Calculated properties

[HSE06@PBE] Sn2PbO3 (Pmmn), ultrathin sheet, 2-layer: computed smallest direct gap = 3.043 eV
[PBE] NbHf3N4 (C2/m), (100) face, 5.2-Å-thick slab: workfunction = 4.17 eV
[HSE06] InSb, (110) film, about 9 Å thick: computed bandgap energy = 1.31 eV
[BLYP] quartz (silica) (P3_121), (0001) face, 9.2-Å-thick slab: E_vac − E_CBM = 4.73 eV; vs expt.: SiO2 (amorphous): electron affinity = 0.9 eV (298 K)
[PBE] In3AlN2P2 (Cm): calculated density = 5.006 g/cm^3, mean nearest-neighbor separation = 2.182 Å, a = 12.51 Å, lattice parameter b = 7.449 Å, cell length c = 9.071 Å, conventional unit cell angle β = 133.6 degrees
[optB88-vdW] ordered Ge0.4Si0.6 (P-1), Sb dopant on a Si site (SbSi) (next to 3 Ge and 1 Si), substitution level 1/18 (remark: doubtful: it includes the strain energy of another functional's geometry): substitution energy = 1.10 eV
[rev-vdW-DF2] ReMoS3Te (P3m1): density of states within about 0.4 eV of the Fermi energy = 0.319 states/eV per atom
[PBEsol] ordered Sb2Se1.5Te1.5 (C2/m), (010) face, 8.3-Å-thick slab: mean nearest-neighbor separation = 2.682 Å, separation of the film's two opposite outermost atomic planes = 8.062 Å, shortest nearest-neighbor distance = 2.566 Å
[r2SCAN] WTa (P2/m), (010) face, 15.9-Å-thick slab: specific surface energy = 3.03 J/m²
[PBEsol] Ge2Si9C (P3m1), neutral Si vacancy (site 8 of 9), 48-atom cell: average outward breathing displacement of the defect's nearest neighbours = 0.237 Å, maximum atomic displacement in the host lattice = 0.486 Å
[HSE06@PBE] Si3As3N (P6_3/m): computed smallest direct gap = 1.868 eV
[HSE06@PBE] GaBNP (R3m), (11-20) face, 8.0-Å-thick slab: computed smallest direct gap = 1.698 eV
[PBE] ZnMgSSe (P3m1), (11-20) face, 10.1-Å-thick slab: computed bandgap energy = 2.44 eV
[rev-vdW-DF2] NbCrSe4 (Pmn2_1): density of states within about 0.4 eV of the Fermi energy = 0.451 states/eV per atom, electron spin polarization in an energy window around E_F = 9.08 %, largest on-site spin moment = 2.467 μ_B
[PBEsol] AlGa2N3 (P3m1), S dopant on a N site (SN) (next to 4 Ga), +4.5% equibiaxial strain in (0001) ∥ cubic {111}, replacing 1 in every 12: a = 3.294 Å, cell length c = 7.766 Å, average distance from the dopant site to its 4 nearest neighbors = 2.306 Å, lattice volume change on a per-atom basis = 2.416 %
[PBE] Si4Ge3C (P-43m), Mg dopant on a Si site (MgSi), substitution level 1/16: a = 5.316 Å, average nearest-neighbor distance at the doped site = 2.152 Å, lattice volume change on a per-atom basis = 0.943 %